N occupying the oxygen site in underdense a-InGaZnO₄ (ρ = 5.24 g cm⁻³), at an O site originally bonded to Zn at 1.99 Å, Zn at 2.00 Å, In at 2.05 Å, In at 2.16 Å by DD-PBE0 (remark: a learned potential made the glass; not checked against measurements, and a related check on crystals missed; a single hole may be bound too weakly; one site in one model) -> E_CBM - E(+1/0) 1.26 eV, E_CBM - E(0/-1) 1.63 eV, E(+1/0) - E_VBM 2.40 eV, E(0/-1) - E_VBM 2.04 eV
an interstitial O2 molecule in amorphous In-Ga-Zn oxide (In:Ga:Zn = 1:2:1), at a site beside a void where it rests at charge 0 as a triplet O2 molecule, with O bonded to no metal, and O bonded to no metal by HSE06 (relaxed in HSE06) (remark: a learned potential made the glass; not checked against measurements, and a related check on crystals missed; one site in one model) -> E_CBM - E(0/-2) 0.42 eV, E_CBM - E(0/-1) 0.59 eV, E_CBM - E(-1/-2) 0.25 eV
F_O in amorphous In-Ga-Zn-O (In:Ga:Zn = 2:3:1), at an O site originally bonded to Ga at 1.84 Å, Ga at 1.85 Å, In at 2.16 Å by r2SCAN (remark: a learned potential made the glass; not checked against measurements; one site in one model; the ion has left its site, so it's more like an interstitial near a neutral vacancy) -> E_CBM - E(+1/-1) -0.73 eV
nitrogen substituting for oxygen in amorphous indium gallium oxide with In:Ga = 1:1, at an O site originally bonded to In at 2.05 Å, In at 2.06 Å, In at 2.09 Å by HSE06 (remark: a learned potential made the glass; not checked against measurements, and a related check on crystals missed; the RPA puts such levels lower in energy; one site in one model) -> E_CBM - E(+1/-1) 0.37 eV